With MACE-MPA-0 (machine-learned potential), we obtain for the (100) facet of MnP-type platinum silicide (8.4-Å-thick slab) a surface energy γ of 1.48 J m⁻².
Calculations on RuCo3Si4 [R3] with WC (remark: doubtful) yield a D(E) averaged from about 0.4 eV below to about 0.4 eV above EF of 0.523 states/eV per atom and a spin polarisation in the vicinity of the Fermi level of -19.34 %.
With WC, we obtain for the (100) facet of orthorhombic Ga5P2As3 [Imm2] (5.9-Å-thick slab) an electron affinity (EA) of 4.79 eV.
Calculations on the (0001) facet of hexagonal Mn3Pt intermetallic [P63/mmc] (7.9-Å-thick slab) with LDA (remark: doubtful) yield an electronic density of states at the Fermi level N(EF) of 0.513 states/eV per atom.
With revPBE, we obtain for the (110) surface of chalcopyrite AgGaS2 [I-42d] (8.0 Å film) (remark: doubtful: it includes the strain energy of another functional's geometry) a surface energy γ of 0.21 J m⁻².
With LDA, we obtain for the (001) facet of monoclinic Ge2Si3 [C2/m] (5.3 Å thick hydrogen-passivated film) an electron affinity (EA) of 3.29 eV.
With LDA, we obtain for the (010) facet of monoclinic Cd2HgS2Se [Cm] (6.2-Å-thick slab) a surface energy γ of 0.46 J m⁻².
Calculations on In2Ga2SSe3 [P3m1] with HSE03 yield a calculated largest eigenvalue gap in the neighborhood of the Fermi level of 1.232 eV and a calculated energy separation between the highest filled and lowest empty states of 1.232 eV.
With r²SCAN, we obtain for a bismuth dopant on a tin site in δ-AuSn (1 out of 16) a unit cell dimension a of 4.380 Å, a unit-cell parameter c of 5.602 Å, an average bond length at the dopant site (6 nearest neighbors) of 2.968 Å and a volumetric strain based on volume per atom of 1.003 %.
With SevenNet-l3i5 (machine-learned potential), we obtain for a nitrogen dopant on an oxygen site (site 3 of 4) in tetragonal BaSrTi2O6 (BST50) [P4mm] (1 out of 18) a ΔE_sub of 4.94 eV.
Calculations on tetragonal Ge3C [P-4m2] with PBEsol yield a unit cell dimension a of 3.621 Å, a unit-cell parameter c of 10.29 Å, a ρ of 5.659 g/cc, an average nearest-neighbor distance ⟨dNN⟩ of 2.191 Å and a shortest interatomic distance d_min of 2.077 Å.
Calculations on the (010) facet of monoclinic gallium aluminum nitride GaAl3N4 [Cm] (7.8-Å-thick slab) with PBEsol yield a surface energy γ of 2.29 J m⁻².
With PBE, we obtain for tetragonal hafnium tantalum carbide HfTaC2 [P4/mmm] (remark: doubtful: it includes the strain energy of another functional's geometry) a formation energy per atom of -0.83 eV per atom.
Calculations on a (11-20) slab of MgSnCTe (slab thickness of about 8 Å, indexed in the ordered cell, Te atoms nearest the surface replaced with S) with PBE yield an E_vac − E_VBM of 4.45 eV.
With SevenNet-l3i5 (machine-learned potential), we obtain for HfTiO4 [P-421m] a volume of 11.7 Å³/atom.
With PBE, we obtain for the (10-10) facet of hexagonal ZrSiC2 [P63mc] (14.2-Å-thick slab) an electron affinity (EA) of 3.00 eV.
With PBE, we obtain for the (110) surface of Fe3Ni [Fm-3m] (7.9 Å film) (remark: doubtful: it includes the strain energy of another functional's geometry) a surface energy γ of 2.14 J m⁻².
Calculations on a neutral Li interstitial in NbSi3C4 [P3m1] (32-atom cell, from the pure elements) with PBEsol yield a formation energy E_f of 0.72 eV.
With optB88-vdW, we obtain for a 2D sheet of molybdite (molybdenum trioxide) (number of layers: 1) an E_vac − E_VBM of 8.74 eV. Measurements on MoO3 (Pnma) find an ionisation energy of 9.5 eV.
Calculations on neutral oxygen in an interstitial position in AlSb (aluminum antimonide) (32 atoms/cell) with PW91 yield a calculated largest eigenvalue gap in the neighborhood of the Fermi level of 1.160 eV and a calculated energy separation between the highest filled and lowest empty states of 0.000 eV. In experiments on undoped AlSb (F-43m), the band gap is 1.6 eV (300 K).
Calculations on a sheet of InS [P-6m2] (1 layer) with HSEsol yield a calculated bandgap of 2.76 eV. In the lab, bulk InS (β, orthorhombic, Pnnm) shows a band gap of 2.07 eV (indirect).
With HSE06@PBE, we obtain for the (100) facet of orthorhombic zinc cadmium sulfide Zn2CdS3 [Cmc21] (11.9-Å-thick slab) an E_vac − E_VBM of 7.01 eV.
Calculations on rhombohedral SnSb2Te4 [R-3m] with MS2 (remark: doubtful: the gap is so narrow that the bands may be crossed or inverted) yield a calculated bandgap of 0.10 eV.
Calculations on a (001) slab of scandium indium nitride Sc2InN3 (approx. thickness: 10 Å, orientation: {110} (parent cubic basis), substitution: Al for outermost Sc) with HSE06 yield an electron affinity (EA) of 4.49 eV.